Calculated properties

At the CCSD(T)//ωB97X-D3(BJ) level, the gas-phase dissociative ionization e⁻ + HfO → Hf + O⁺ + 2 e⁻ (remark: not checked against measurements; includes a large, rough spin-orbit shift; an atom's spin-orbit lowering may be too small) shows a thermochemical reaction threshold ΔE(0 K) of 21.94 eV.
According to PBE0-D3(BJ)//ωB97X-D3(BJ), the gas-phase dissociative electron attachment e⁻ + NbCl4(NHMe) → NbCl3(NHMe) + Cl⁻ (remark: not checked against measurements) has a thermochemical reaction threshold ΔE(0 K) of -0.51 eV.
At the r²SCAN-D4//ωB97X-D3(BJ) level, the gas-phase electron-impact dissociative ionization e + IrOCl → IrO⁺ + Cl + 2e (remark: not checked against measurements) shows a thermochemical reaction threshold ΔE(0 K) of 13.46 eV.
According to PBE0-D3(BJ)//ωB97X-D3(BJ), the gas-phase electron-impact dissociative ionization e + ZrH3Cl → ZrH2Cl⁺ + H + 2e (remark: not checked against measurements) has a thermochemical reaction threshold ΔE(0 K) of 10.40 eV.
According to PBE0-D3(BJ)//ωB97X-D3(BJ), the gas-phase dissociative ionization e⁻ + CdO → Cd + O⁺ + 2 e⁻ (remark: not checked against measurements; the neutral has a lower form) has a thermochemical reaction threshold ΔE(0 K) of 14.67 eV.
At the r²SCAN-D4//ωB97X-D3(BJ) level, the reaction TaO(NH2)2(g) + e⁻ → TaO(NH2)⁺(g) + NH2(g) + 2e⁻ (remark: not checked against measurements) shows a thermochemical reaction threshold ΔE(0 K) of 11.70 eV.
At the PBE0-D3(BJ)//ωB97X-D3(BJ) level, Cl⁻ formation from gas-phase MgCl by electron attachment with loss of atomic Mg (remark: not checked against measurements) shows a thermochemical reaction threshold ΔE(0 K) of -0.22 eV.
At the CCSD(T)//ωB97X-D3(BJ) level, the gas-phase dissociative ionization e⁻ + SiMe2I → SiMeI⁺ + CH3 + 2 e⁻ (remark: not checked against measurements) shows a thermochemical reaction threshold ΔE(0 K) of 10.67 eV.
According to CCSD(T)//ωB97X-D3(BJ), the gas-phase dissociative electron attachment e⁻ + InMe(vinyl) → In(vinyl) + CH3⁻ (remark: not checked against measurements) has a thermochemical reaction threshold ΔE(0 K) of 0.95 eV.
According to B2GP-PLYP-D3(BJ)//ωB97X-D3(BJ), the electron-attachment-induced fragmentation of vapor-phase NiHI into NiI⁻ and neutral H (remark: not checked against measurements; a ground state's spin is unsure; an electronic state is unsure) has a thermochemical reaction threshold ΔE(0 K) of 1.11 eV.
According to PBE0-D3(BJ)//ωB97X-D3(BJ), the gas-phase dissociative ionization e⁻ + SnCl3(OSiMe3) → SnCl3⁺ + OSiMe3 + 2 e⁻ (remark: not checked against measurements) has a thermochemical reaction threshold ΔE(0 K) of 12.39 eV.
According to ωB97M-V//ωB97X-D3(BJ), the gas-phase ion-pair formation e⁻ + GaFI2 → GaI2⁺ + F⁻ + e⁻ (remark: not checked against measurements) has a thermochemical reaction threshold ΔE(0 K) of 9.10 eV.
According to B2GP-PLYP-D3(BJ)//ωB97X-D3(BJ), the gas-phase dissociative ionization e⁻ + Hf(NMe2)(OH) → Hf(OH) + NMe2⁺ + 2 e⁻ (remark: not checked against measurements; a ground state's spin is unsure; the ion is taken intact, though it has a lower isomer) has a thermochemical reaction threshold ΔE(0 K) of 12.85 eV.
According to r²SCAN-D4//ωB97X-D3(BJ), the gas-phase dissociative electron attachment e⁻ + SnCl3(O2CH) → SnCl2(O2CH) + Cl⁻ (remark: not checked against measurements) has a thermochemical reaction threshold ΔE(0 K) of -0.16 eV.
At the ωB97M-V//ωB97X-D3(BJ) level, the gas-phase dissociative electron attachment e⁻ + HfF(NMe2)2 → HfF(NMe2)⁻ + NMe2 (remark: not checked against measurements) shows a thermochemical reaction threshold ΔE(0 K) of 3.41 eV.
At the r²SCAN-D4//ωB97X-D3(BJ) level, the gas-phase dissociative electron attachment e⁻ + SiMe2(OEt) → SiMe2⁻ + OEt (remark: not checked against measurements; a structure keeps a stray imaginary mode) shows a thermochemical reaction threshold ΔE(0 K) of 3.17 eV.
At the ωB97M-V//ωB97X-D3(BJ) level, the electron-induced dipolar dissociation of gaseous SnBr4 into Br⁻ and SnBr3⁺ (remark: not checked against measurements) shows a thermochemical reaction threshold ΔE(0 K) of 7.91 eV.
At the r²SCAN-D4//ωB97X-D3(BJ) level, the gas-phase dissociative electron attachment e⁻ + Sn(OH)(dmap) → Sn(OH) + dmap⁻ (dmap: 1-dimethylamino-2-propoxo) (remark: not checked against measurements) shows a thermochemical reaction threshold ΔE(0 K) of 2.30 eV.
According to B2GP-PLYP-D3(BJ)//ωB97X-D3(BJ), the gas-phase dissociative ionization e⁻ + SiMe3(vinyl) → SiMe3⁺ + C2H3 + 2 e⁻ (remark: not checked against measurements) has a thermochemical reaction threshold ΔE(0 K) of 10.42 eV.
According to CCSD(T)//ωB97X-D3(BJ), the gas-phase dissociative electron attachment e⁻ + SeCl(OMe) → Se(OMe)⁻ + Cl (remark: not checked against measurements) has a thermochemical reaction threshold ΔE(0 K) of 0.77 eV.
According to PBE0-D3(BJ)//ωB97X-D3(BJ), the polar dissociation of an isolated P(SiH3)2 molecule to P(SiH3)⁻ and SiH3⁺ by electron impact (remark: not checked against measurements) has a thermochemical reaction threshold ΔE(0 K) of 9.51 eV.
At the PBE0-D3(BJ)//ωB97X-D3(BJ) level, the gas-phase dissociative electron attachment e⁻ + ZrCl2(OMe) → ZrCl2 + OCH3⁻ (remark: not checked against measurements) shows a thermochemical reaction threshold ΔE(0 K) of 3.70 eV.
According to ωB97M-V//ωB97X-D3(BJ), the reaction Ru(CO)2(N2)(g) + e⁻ → Ru(CO)2⁺(g) + N2(g) + 2e⁻ (remark: not checked against measurements; unsure, as CCSD(T) disagrees) has a thermochemical reaction threshold ΔE(0 K) of 7.98 eV.
According to PBE0-D3(BJ)//ωB97X-D3(BJ), dissociative electron attachment to gas-phase SiHBrI yielding I⁻ and SiHBr (remark: not checked against measurements) has a thermochemical reaction threshold ΔE(0 K) of -0.83 eV.
At the PBE0-D3(BJ)//ωB97X-D3(BJ) level, the electron-attachment-induced fragmentation of vapor-phase AsH2Br into AsH2⁻ and neutral Br (remark: not checked against measurements) shows a thermochemical reaction threshold ΔE(0 K) of 1.48 eV.
At the PBE0-D3(BJ)//ωB97X-D3(BJ) level, the electron-attachment-induced fragmentation of vapor-phase SiFI2 into SiI2⁻ and neutral F (remark: not checked against measurements) shows a thermochemical reaction threshold ΔE(0 K) of 2.82 eV.
At the ωB97M-V//ωB97X-D3(BJ) level, the gas-phase ion-pair formation e⁻ + HfI(NMe2)3 → Hf(NMe2)3⁺ + I⁻ + e⁻ (remark: not checked against measurements) shows a thermochemical reaction threshold ΔE(0 K) of 6.56 eV.
At the B2GP-PLYP-D3(BJ)//ωB97X-D3(BJ) level, the gas-phase dissociative electron attachment e⁻ + Pd(acac) → Pd + acac⁻ (acac: acetylacetonato) (remark: not checked against measurements) shows a thermochemical reaction threshold ΔE(0 K) of -0.18 eV.
At the ωB97M-V//ωB97X-D3(BJ) level, the gas-phase ion-pair formation e⁻ + Ga(CH2tBu)Cl2 → Ga(CH2tBu)Cl⁺ + Cl⁻ + e⁻ (remark: not checked against measurements) shows a thermochemical reaction threshold ΔE(0 K) of 7.33 eV.
According to B2GP-PLYP-D3(BJ)//ωB97X-D3(BJ), the gas-phase dissociative electron attachment e⁻ + MoO2Cl2(SMe2) → MoO2Cl(SMe2) + Cl⁻ (remark: not checked against measurements) has a thermochemical reaction threshold ΔE(0 K) of 0.06 eV.
At the r²SCAN-D4//ωB97X-D3(BJ) level, the gas-phase dissociative ionization e⁻ + LaCl2I → LaCl2⁺ + I + 2 e⁻ (remark: not checked against measurements; includes a large, rough spin-orbit shift) shows a thermochemical reaction threshold ΔE(0 K) of 9.75 eV.
According to r²SCAN-D4//ωB97X-D3(BJ), the electron-induced dipolar dissociation of gaseous WF3Cl3 into F⁻ and WF2Cl3⁺ (remark: not checked against measurements) has a thermochemical reaction threshold ΔE(0 K) of 9.54 eV.